Q: What does DFT-PBEsol give for cleavage through a sheet of Y on Co sites in the (0001) plane of Co (space group P63/mmc) (4.78 Y per nm² or 1 per 4 primitive cells of the plane, neutral cell, cut between atomic planes 1.98 Å apart) (remark: this method missed its lab check)?
A: The relaxed ΔW_sep per Y atom (bulk-to-surface E_seg, negative if embrittling) is -3.12 eV and the relative change in relaxed cleavage energy compared with the pristine crystal is -47.2 %.

Task: estimate the DFT-r2SCAN result for cleavage through a sheet of Y on Al sites in the (10-10) plane of AlN (space group P63mc) (wurtzite structure, 1.62 Y per nm² or 1 per 4 primitive cells of the plane, neutral cell, cut between atomic planes 1.79 Å apart, with Al and N outermost on both sides) (remark: not checked against measurements; may depend on the slab's thickness).
Answer: relaxed ΔW_sep per Y atom (bulk-to-surface E_seg, negative if embrittling) -2.23 eV, relative change in relaxed cleavage energy compared with the pristine crystal -11.9 % and relaxed work of separation W_sep (both surfaces combined) 4.27 J/m²

Q: What does PBEsol on rescaled r2SCAN geometries give for cleavage through a sheet of Y on Cu sites in the (111) plane of Cu (space group Fm-3m) (4.52 Y per nm² or 1 per 4 primitive cells of the plane, neutral cell, cut between atomic planes 2.06 Å apart) (remark: the same calculation in r2SCAN missed its lab check)?
A: The relaxed ΔW_sep per Y atom (bulk-to-surface E_seg, negative if embrittling) is -2.07 eV and the relative change in relaxed cleavage energy compared with the pristine crystal is -45.8 %.